First-principles data

amorphous InGaZnO4 with 6.9 OH per nm², surface Zn atom (bonded to 3 O, and to Cl of the adsorbate; 3.3 Å below the adsorbate-free surface's top heavy atom) beside reacted GaCl3 (split into Cl2Ga (on O) and Cl (on Zn)), coverage 0.86 per nm² by r²SCAN+rVV10 (remark: one small patch, and a learned potential made the glass; the surface is metastable, as it has a lower form; other products may be lower) → smallest bond length d(Zn–O) 1.89 Å, longest Zn–O bond 2.13 Å, bond length between surface Zn and adsorbate Cl 2.28 Å
bare wurtzite ZnO(10-10), surface Zn atom (bonded to 3 O, and to Cl of the adsorbate; 0.1 Å below the adsorbate-free surface's top heavy atom) beside the adsorbed product of the step MoO2Cl2 → MoO2Cl* + Cl*, coverage 0.75 per nm² by r²SCAN+rVV10 (remark: the product may have lower forms) → smallest bond length d(Zn–O) 1.85 Å, longest Zn–O bond 2.01 Å, bond length between surface Zn and adsorbate Cl 2.35 Å